{"compound": "Si4TiW", "space_group": "Amm2", "system": "uniaxially strained by -2.4% along [001]", "method": "GGA-PBEsol", "volume [Å³/atom]": 13.6}